{"compound": "BiSb (11-20)", "space_group": "R3m, No. 160", "system": "4.4 Å film", "method": "DFT (LDA)", "remark": "doubtful", "work function [eV]": 4.56}
{"compound": "YCI", "system": "freestanding sheet", "method": "revPBE", "work function [eV]": 4.28}